Simulation summary

| Formula | Symmetry | Theory | Result |
|---|---|---|---|
| tetragonal CrGeMoO6 | P4_2nm | r2SCAN+U | effective hole mass parallel to the ab plane 1.9 m_0 |
| tetragonal Li8N2Te | I4_1md | r²SCAN | effective hole mass parallel to the ab plane 3.1 m_0; effective mass of holes in the c direction 2.7 m_0 |
| RaGaSiH | P3m1 | r²SCAN | effective hole mass parallel to the ab plane 0.51 m_0; effective mass of holes in the c direction 1.9 m_0 |
| KAl2Br8 | P-1 | r2SCAN+rVV10 | m_h* at 13° from [101] 8.4 m_0; m_h* at 24° from [10−1] 8.6 m_0; m_h* (8° from b*) 24 m_0 |
| triclinic UIn2HgI6 | P1 | r2SCAN+U | effective mass of holes at 13° to the b-axis 0.93 m_0; m_h* at 11° from [1−11] 1.6 m_0; hole effective mass m_h* at 26° from the (100) normal 5.6 m_0 |
| orthorhombic Ru2BaXe5F22 | Fmmm | r²SCAN | effective mass of holes in the c direction 7.1 m_0; m_h* (∥ a) 9.4 m_0 |
| rhombohedral Sn3CoLi2O8 | R-3m | r2SCAN+U | effective hole mass parallel to the ab plane 17 m_0; effective mass of holes in the c direction 14 m_0 |
| monoclinic Ge2P2S6 | P2_1/c | r²SCAN | hole effective mass m_h* at 17° from the (100) normal 0.69 m_0; hole effective mass at 17° from the c axis 3.2 m_0; hole effective mass along b 3.8 m_0 |
| orthorhombic Co2SeO3F2 | Pnma | r2SCAN+U | effective mass of holes in the c direction 11 m_0; hole effective mass along b 26 m_0; m_h* (∥ a) 32 m_0 |
| tetragonal ordered TlI0.2Br0.8 | I4/mmm | r2SCAN+rVV10 | effective hole mass parallel to the ab plane 0.26 m_0 |
| monoclinic BiTl2SbTe4 | P2/m | r2SCAN+rVV10 | hole effective mass at 6° from the a axis 0.11 m_0; hole effective mass along b 0.12 m_0; effective hole mass along a direction tilted 6° from the normal to the a–b plane 0.19 m_0 |
| bridgmanite (MgSiO3) | Pnma | r²SCAN | hole effective mass along b 1.1 m_0; m_h* (∥ a) 3.4 m_0; effective mass of holes in the c direction 6.1 m_0 |
| monoclinic NbAg3I2F6 | C2/m | r²SCAN | effective hole mass along a direction tilted 2° from the normal to the a–b plane 0.75 m_0; hole effective mass along b 1.0 m_0; hole effective mass at 2° from the a axis 2.3 m_0 |
| orthorhombic Al2PbS4 | Cccm | r²SCAN | effective mass of holes in the c direction 0.61 m_0; hole effective mass along b 1.7 m_0; m_h* (∥ a) 2.4 m_0 |
| monoclinic Cs3NpO4(OH)2·3H2O | C2/c | r²SCAN | effective hole mass along a direction tilted 14° from the normal to the a–b plane 10 m_0; hole effective mass at 14° from the a axis 24 m_0 |
| orthorhombic AuMnRbTe2 | Cmme | r2SCAN+rVV10 | m_h* (∥ a) 0.59 m_0; hole effective mass along b 1.2 m_0; effective mass of holes in the c direction 1.6 m_0 |